Calculated properties

[HSE06] Sn4P3 (R-3m), r2SCAN structure: a-axis ρ₀λ figure of merit in the constant-mean-free-path approximation = 17.9 ×10⁻¹⁶ Ω m², (ρ₀λ)_c, constant mean free path = 32.2 ×10⁻¹⁶ Ω m², ρ×λ figure of merit (constant mean free path, from the isotropic average of the conductivity tensor) = 21.0 ×10⁻¹⁶ Ω m²
[HSE06] ScZn2 (#194), after r2SCAN structural relaxation: a-axis ρ₀λ figure of merit in the constant-mean-free-path approximation = 15.3 ×10⁻¹⁶ Ω m², (ρ₀λ)_c, constant mean free path = 20.5 ×10⁻¹⁶ Ω m², ρ×λ figure of merit (constant mean free path, from the isotropic average of the conductivity tensor) = 16.7 ×10⁻¹⁶ Ω m²